{"formula": "single Ru-for-Si substitution 4.5 Å deep in the Mo/Si-terminated (110) slab of tetragonal MoSi2", "xc": "rev-vdW-DF2", "vertical position of Ru above the clean surface's outermost atoms [angstrom]": -4.48, "off-site relaxation distance of ruthenium [angstrom]": 0.17, "closest ruthenium–molybdenum contact distance [angstrom]": 2.51, "closest ruthenium–silicon contact distance [angstrom]": 2.54, "Ru Bader charge [e]": -0.48, "largest shift in a host atom's position [angstrom]": 0.07}
{"formula": "Ru occupying a single Si vacancy 3.5 Å below the δ-Ni2Si(100) surface with Ni termination", "case": "b < a < c setting", "xc": "rev-vdW-DF2", "remark": "metastable, as a structure with a displaced host atom lies lower", "vertical position of Ru above the clean surface's outermost atoms [angstrom]": -3.76, "off-site relaxation distance of ruthenium [angstrom]": 0.24, "closest ruthenium–nickel contact distance [angstrom]": 2.40, "closest ruthenium–silicon contact distance [angstrom]": 2.77, "Ru Bader charge [e]": -0.09, "largest shift in a host atom's position [angstrom]": 0.22}
{"formula": "Ru in place of one Zr atom 4.3 Å below the Si-terminated ZrSi2(021) surface", "case": "axes c < a < b", "xc": "rev-vdW-DF2", "vertical position of Ru above the clean surface's outermost atoms [angstrom]": -4.52, "off-site relaxation distance of ruthenium [angstrom]": 0.40, "closest ruthenium–silicon contact distance [angstrom]": 2.54, "Ru Bader charge [e]": -0.56, "largest shift in a host atom's position [angstrom]": 0.24}
{"formula": "Ru substituting for one Rh atom 4.5 Å beneath the stepped Rh(211) surface", "xc": "rev-vdW-DF2", "vertical position of Ru above the clean surface's outermost atoms [angstrom]": -4.54, "off-site relaxation distance of ruthenium [angstrom]": 0.01, "closest ruthenium–rhodium contact distance [angstrom]": 2.66, "Ru Bader charge [e]": 0.21, "largest shift in a host atom's position [angstrom]": 0.02}
{"formula": "single Ru_Si defect 1.9 Å beneath the Si-terminated PtSi(011) surface", "case": "b < a < c setting, Ru relaxes off-site", "xc": "rev-vdW-DF2", "remark": "a whole plane shifted sideways, so it may depend on the slab's size; metastable, as a structure with a displaced host atom lies lower", "vertical position of Ru above the clean surface's outermost atoms [angstrom]": -2.32, "off-site relaxation distance of ruthenium [angstrom]": 1.29, "closest ruthenium–silicon contact distance [angstrom]": 2.32, "closest ruthenium–platinum contact distance [angstrom]": 2.66, "Ru Bader charge [e]": -0.35, "largest shift in a host atom's position [angstrom]": 0.96}
{"formula": "Ru_Al in γ-TiAl(110) (Al termination, depth 2.7 Å)", "case": "indexing convention: 4 atoms per unit cell", "xc": "rev-vdW-DF2", "vertical position of Ru above the clean surface's outermost atoms [angstrom]": -2.78, "off-site relaxation distance of ruthenium [angstrom]": 0.05, "closest ruthenium–aluminum contact distance [angstrom]": 2.74, "closest ruthenium–titanium contact distance [angstrom]": 2.77, "Ru Bader charge [e]": -2.22, "largest shift in a host atom's position [angstrom]": 0.07}